r2SCAN+rVV10 predicts that the etch step (*Si)SiH2Cl + H2O(g) → *SiH + SiH2Cl(OH)(g) (H2O breaking the last Si-Si back bond) on Si(111) with every top Si atom bearing a single H (1.15 nm² supercell) has a r(Si-O) at the TS, bond formed of 1.79 angstrom, a r(Si-H) at the TS, bond formed of 2.06 angstrom, an O-H separation at the saddle point (bond broken in the reaction) of 1.07 angstrom, a Si···Si separation in the transition state, a bond that is broken of 2.91 angstrom and a lower bound on the imaginary frequency of the transition state of 484 cm-1.
r2SCAN+rVV10 predicts that the etch step (*O)2SiF2 + H2O(g) + H2O(g) → (*O)SiF2(OH) + *OH + H2O(g) (H2O breaking the Si-O back bond, with a second H2O as the proton's relay; once the site has reacted with 1 HF) on hydroxylated (101) face of α-cristobalite (SiO2) bearing 4.9 Q³ silanols per nm² (cell area 1.63 nm²) (remark: the saddle covers only a later part of the step; the saddle covers only part of the step) has a Si-O distance at the transition state (a bond that the reaction forms) of 1.66 Å, a O-H distance at the transition state (a bond that the reaction forms, shorter of two) of 0.98 Å, a O-H distance at the transition state (a bond that the reaction forms, longer of two) of 1.21 Å, a O-H distance at the transition state (a bond that the reaction breaks, shorter of two) of 1.21 Å, a O-H distance at the transition state (a bond that the reaction breaks, longer of two) of 1.80 Å and a scissile Si–O bond length in the transition structure of 1.87 angstrom.